First-principles data

LAK on r2SCAN geometries gives an O atom (bonded to 1 In and 2 Ga; to 2 In and 2 Ga without the defect; 3.73 Å from the defect) at an O vacancy (charge +2; the missing O was bonded to 3 In and 1 Ga; nearest metals In at 2.3 Å, In at 2.3 Å, Ga at 2.5 Å, In at 2.9 Å and Ga at 3.6 Å) in amorphous indium gallium oxide with an atomic In:Ga ratio of 1:2 (remark: such values missed their lab check; a learned potential made the glass; includes a lasting rearrangement of the glass) a ¹⁷O NMR quadrupolar coupling parameter C_Q of 5.54 MHz.
HSE06 on r2SCAN geometries predicts that an O atom (bonded to 1 In and 2 Ga; 2.89 Å from the defect) at an O vacancy (charge +2; the missing O was bonded to 1 In and 2 Ga; nearest metals Ga at 2.0 Å, In at 2.1 Å, In at 2.8 Å, Ga at 3.0 Å and Ga at 3.1 Å) in amorphous InGaZnO4 (cooled at 270 K/ps) (remark: such values missed their lab check; a learned potential made the glass) has a ¹⁷O NMR quadrupolar coupling parameter C_Q of 5.01 MHz.
HSE06 on r2SCAN geometries predicts that an O atom (bonded to 2 Ga and 2 Zn; 2.86 Å from the defect) at interstitial H (charge -1; as H on metal; nearest metals Ga at 1.5 Å, Zn at 2.4 Å, Ga at 2.5 Å, Ga at 2.9 Å and Ga at 3.3 Å) in amorphous Ga-Zn oxide (Ga:Zn = 2:1) (remark: such values missed their lab check; a learned potential made the glass; usually not the lowest form at this charge) has a ¹⁷O NMR quadrupolar coupling parameter C_Q of 2.29 MHz.
r2SCAN with semicore states predicts that an O atom (bonded to 1 In, 1 Ga and 2 Zn at 1.81 to 2.31 Å) in amorphous In-Ga-Zn oxide (In:Ga:Zn = 2:1:3) (defect-free, quenched sample 7) (remark: such values missed their lab check; a learned potential made the glass) has a ¹⁷O NMR quadrupolar coupling parameter C_Q of 3.29 MHz.
r²SCAN gives an O atom (bonded to 1 In and 2 Ga; 3.26 Å from the defect) at an O vacancy (charge +2; the missing O was bonded to 3 Ga; nearest metals Ga at 2.0 Å, Ga at 2.2 Å, Ga at 2.3 Å, Ga at 3.2 Å and In at 3.5 Å) in amorphous indium gallium oxide with an atomic In:Ga ratio of 1:1 (remark: such values missed their lab check; a learned potential made the glass) a ¹⁷O NMR quadrupolar coupling parameter C_Q of 5.44 MHz and a quadrupolar asymmetry of 0.61.
HSE06 on r2SCAN geometries predicts that an O atom (neighbours Ga at 1.80 Å (which has 4 O), Ga at 1.84 Å (4 O), Ga at 2.10 Å (5 O); 2.5 Å from the defect) at an O vacancy (charge 0; the missing O was bonded to 4 Ga; nearest metals Ga at 1.2 Å, Ga at 1.7 Å, Ga at 2.2 Å, Ga at 2.5 Å and Ga at 3.5 Å) in amorphous form of Ga2O3 (remark: such values missed their lab check; a learned potential made the glass) has a ¹⁷O NMR quadrupolar coupling parameter C_Q of -5.91 MHz and a quadrupolar asymmetry of 0.81.
HSE06 on r2SCAN geometries predicts that an O atom (bonded to 2 Ga and 1 Zn; 3.05 Å from the defect) at an O vacancy (charge 0; the missing O was bonded to 1 In and 2 Zn; nearest metals Zn at 1.8 Å, In at 1.8 Å, Zn at 1.8 Å, In at 3.4 Å and In at 3.4 Å) in non-crystalline In–Ga–Zn oxide with [In]:[Ga]:[Zn] = 1:3:2 (remark: such values missed their lab check; a learned potential made the glass) has a ¹⁷O NMR quadrupolar coupling parameter C_Q of 5.85 MHz.
HSE06 on r2SCAN geometries predicts that an O atom (bonded to 3 In and 1 Zn; 3.33 Å from the defect) at an O vacancy holding one H (charge -1; as H on metal; the missing O was bonded to 4 In; nearest metals In at 2.0 Å, In at 2.2 Å, In at 2.3 Å, In at 2.6 Å and Zn at 3.5 Å) in amorphous In-Zn oxide (In:Zn = 2:1) (remark: such values missed their lab check; a learned potential made the glass; it may ionize in a larger cell; metals trap two of the electrons, and in HSE06 such forms are almost never as stable as charge +1) has a ¹⁷O NMR quadrupolar coupling parameter C_Q of 1.14 MHz.
LAK on r2SCAN geometries predicts that an O atom (bonded to 4 In; 3.55 Å from the defect) (the lower in coupling of 2 such) at interstitial H (charge +1; as a hydroxyl; nearest metals In at 2.4 Å, In at 2.4 Å, In at 2.8 Å, In at 2.9 Å and In at 2.9 Å) in amorphous indium gallium oxide with an atomic In:Ga ratio of 3:1 (remark: such values missed their lab check; a learned potential made the glass) has a ¹⁷O NMR quadrupolar coupling parameter C_Q of -1.65 MHz.
LAK on r2SCAN geometries predicts that an O atom (bonded to 3 Ga; 3.12 Å from the defect) at an O vacancy (charge +2; the missing O was bonded to 3 Ga; nearest metals Ga at 2.2 Å, Ga at 2.3 Å, Ga at 2.4 Å, Ga at 2.9 Å and Ga at 3.3 Å) in amorphous gallium zinc oxide with an atomic Ga:Zn ratio of 5:1 (remark: such values missed their lab check; a learned potential made the glass) has a ¹⁷O NMR quadrupolar coupling parameter C_Q of 4.97 MHz.
HSE06 on r2SCAN geometries gives an O atom (bonded to 4 Zn; 3.52 Å from the defect) at an O vacancy with one H 2.7 Å away (charge -1; as H on metal; the missing O was bonded to 4 Zn; the metals nearest to the vacant site are Zn at 1.6 Å, Zn at 1.7 Å, Zn at 1.7 Å, Zn at 2.8 Å and Zn at 3.1 Å) in amorphous indium zinc oxide with an atomic In:Zn ratio of 1:5 (remark: such values missed their lab check; a learned potential made the glass; metals trap two of the electrons, and in HSE06 such forms are almost never as stable as charge +1) a ¹⁷O NMR quadrupolar coupling parameter C_Q of 1.49 MHz.
HSE06 on r2SCAN geometries predicts that an O atom (bonded to 2 Ga and 1 Zn; 3.51 Å from the defect) at interstitial H (charge -1; as a hydroxyl; nearest metals Zn at 2.4 Å, Zn at 2.5 Å, Ga at 2.6 Å, Ga at 2.8 Å and Zn at 3.0 Å) in amorphous Ga-Zn oxide (Ga:Zn = 1:1) (remark: such values missed their lab check; a learned potential made the glass; metals trap two of the electrons; includes a lasting rearrangement of the glass) has a ¹⁷O NMR quadrupolar coupling parameter C_Q of -5.30 MHz.